formula; space group; functional; remark; formation energy per atom [eV atom⁻¹]
MnFe₄PdNi₂; Pmmm; OFR2; doubtful: it includes the strain energy of another functional's geometry; 0.05
Ba4CuAgSc2O8; I4/mmm; MACE-MPA-0 (machine-learned potential); -; -2.01
Ti₂RhAl₂; R3m; SevenNet-0 (machine-learned potential); -; -0.45
BiAlO₃; R3m; hybrid DFT (HSE06); -; -2.13
Ag2CuAu3; P3m1; PET-MAD-S 1.6 (machine-learned potential); -; 0.02
ScPd₂Ga₄; R-3m; DFT (r2SCAN); -; -0.63
CsBaHgBi; F-43m; DFT (PBEsol); -; -0.56
Cd2SnSiAs4; Ama2; vdW-DF3-opt2; doubtful: it includes the strain energy of another functional's geometry; -0.08
W₂TiS₅Te; Cm; r2SCAN+rVV10; doubtful: it includes the strain energy of another functional's geometry; -0.93
WV₂SnS₈; P2/m; HSE06+D3(BJ); doubtful: the cell isn't fully relaxed; -0.80
SnSi₆C₃Ge₄; R3m; PET-MAD-S 1.6 (machine-learned potential); -; 0.32
MgNiGe2; Cmcm; DFT (r2SCAN); -; -0.16
Ca2Co3Ag; R-3m; DFT (LDA); -; 0.05
V₅IrSi₂; P-4m2; RPA@r2SCAN; -; -0.56
MgSc₂N; P6₃/mmc; hybrid DFT (HSE06); doubtful: it includes the strain energy of another functional's geometry; -1.04
Ti₂CoAl₅; P4/mmm; DFT (r2SCAN); doubtful; -0.45